DFT results

crystal & symmetry & system & functional & remark & result \\
\hline
bare Si(100), with buckled dimers (p(2×2)) & - & one impact of a neutral 75 eV Ar atom, incident along the normal, aimed at a point 0.1 Å from the highest Si atom, on a line that passes 0.10 Å from Si at the top and 1.82 Å from Si 1.4 Å below the top, slab at 0 K & r2SCAN meta-GGA & not checked against measurements; one trajectory, not a mean & post-impact energy of the relaxed slab and all species leaving it, kinetic energy excluded, with respect to the original slab and the isolated projectile 9.04 eV \\
4H-SiC & - & H on the C site (HC), substitutional site 2a, coordination number 4 with Si ligands, mean bond length at the site 1.89 Å & DD-RSH-CAM & - & (3+/+) CTL above the VBM 0.98 eV; (3+/+) CTL below the CBM 2.36 eV; (+/0) CTL above the VBM 2.12 eV; (+/0) CTL below the CBM 1.22 eV; (0/-) CTL above the VBM 2.73 eV; (0/-) CTL below the CBM 0.61 eV \\
silanol-terminated alpha-quartz SiO$_{2}$ (0001) surface, 9.7 OH nm⁻², all geminal & - & etch step (*O)2Si(OH)2 + HF(g) + H2O(g) → (*O)SiF(OH)2 + *OH + H2O(g) (HF breaking the Si-O back bond, with H2O as the proton's relay), 1.44 nm² slab cell & ωB97M-V//r2SCAN+rVV10 with a CCSD(T) cluster correction & not checked against measurements; a better way to the gas may need less & desorption energy of the gaseous reaction product 0.55 eV \\
gaseous MoMeF3 & - & name: trifluoro(methyl)molybdenum & binary-encounter-Bethe (BEB) theory on Hartree-Fock orbitals with an ωB97M-V threshold & not checked against measurements; Hartree-Fock's electronic state may differ from DFT's & electron collisional ionisation rate coefficient in a Maxwellian plasma with kT_e = 2 eV 1.4e-16 m³/s; electron collisional ionisation rate coefficient in a Maxwellian plasma with kT_e = 3 eV 1.1e-15 m³/s; electron collisional ionisation rate coefficient in a Maxwellian plasma with kT_e = 5 eV 8.2e-15 m³/s; electron collisional ionisation rate coefficient in a Maxwellian plasma with kT_e = 10 eV 5e-14 m³/s \\
superlattice built from repeated rutile TiO$_{2}$/SnO$_{2}$ (001) bilayers & - & alternating 2 and 2 cation layers, stress-free, space group P-421m & r2SCAN+rVV10 & not checked against measurements & ECoN(Sn) 6; maximum displacement d$_{max}$ of Sn from its ideal site 0.02 angstrom; maximum displacement d$_{max}$ of O from its ideal site 0.08 angstrom \\
H$_{3}$O⁺-mediated Si–O bond hydrolysis in SiF$_{3}$–OSi(OH)F$_{2}$ (SiO$_{2}$ cluster model) in aqueous solution & - & 1 M etchant, 3 more waters treated explicitly, associative channel, distinct from the lowest-lying path found & ωB97M-V/SMD//B3LYP-D4 & this method missed its lab check; probably too high, as the hydronium must stay beside the bond & Δ‡G at 25 °C (greatest increase from the reactants or any preceding local minimum) 73.3 kJ mol⁻¹ \\
gaseous Mo(EtCp)2 & - & name: bis(ethylcyclopentadienyl)molybdenum & ωB97X-D3(BJ) & - & q$_{Hirshfeld}$(Mo) 0.36 e; Hirshfeld charge on each ethylcyclopentadienyl ligand -0.18 e; Hirshfeld spin population on the Mo atom 1.64; Hirshfeld spin population on each ethylcyclopentadienyl ligand 0.18 \\
gas-phase reaction BiH2(CF3) → BiH + CHF3 & - & - & transition-state theory on r2SCAN-D4//PBE0-D3(BJ) & not checked against measurements; the products need a change of spin & log10 of the HPL rate constant k∞ in s⁻¹ at 200 °C -4.1; log10 of the HPL rate constant k∞ in s⁻¹ at 300 °C -1.1; log10 of the HPL rate constant k∞ in s⁻¹ at 400 °C 1.1 \\
one Sr adatom on unsupported graphene with a four-atom hole (a C and its three first neighbours) whose 6 dangling bonds are each passivated by one H & - & at its adsorption site & r2SCAN+rVV10 & this method missed its lab check & perpendicular distance from the mid-plane of the sheet 1.27 angstrom \\
reaction Mo((CH3)3CN)2(N(CH3)2)2(g) + 4 O2(g) → Mo(s) + 2 CH3C(CH2)CH3(g) + 4 CO2(g) + 7 H2(g) + 2 N2(g) & - & - & ωB97M(2) with measured sublimation enthalpies & the same calculation in ωB97M-V missed its lab check & ΔH(298 K) of reaction -15.03 eV \\
the gas-phase dissociative electron attachment e⁻ + PbH → Pb⁻ + H & - & - & ωB97M-V//ωB97X-D3(BJ) & not checked against measurements & reaction threshold energy from thermochemistry at 0 K 1.56 eV \\
Ta & Im-3m & free-standing 0.65 nm diameter [100] nanowire, longitudinal transport at 300 K, 6 atoms per period & RPBE on rescaled r2SCAN geometries & not checked against measurements & ballistic conductance 7.80 G₀; conductance per unit cross-section in the ballistic limit 1.81 ×10¹⁵ S/m²; ballistic conductance per unit area normalised by its bulk value 1.04; electrical conductivity normalized to the bulk value for the same constant relaxation time 0.967 \\